Sb2S3 (R-3m) / HSE06+D3 / calculated band gap Eg 0.59 eV; vs experiment: Sb2S3 (Pnma): band gap 1.62 eV
NbZr2Ge2 (P4/mbm) / r2SCAN / net spin moment 0.00 μB per atom
Ti4Al2N3(0001) surface (P-3m1) / r2SCAN / specific surface energy 1.21 J/m²
AgInGeS4 (I-4), (112) surface / r2SCAN / specific surface energy 0.49 J/m²